With DFT-PBEsol, we obtain for In₈P₃Sb₅ in #8 (Cm order with 29% unlike pairs) an E_rel (reference: Cm ordering, 54% unlike pairs) of 8.349 meV atom⁻¹. With DFT-HSE06, we obtain for CaCu₂SiSe₃Te in #38 (Cm order with 41% unlike pairs) (remark: doubtful: it includes the strain energy of another functional's geometry) an E_rel (reference: Cm ordering, 54% unlike pairs) of -0.673 meV atom⁻¹.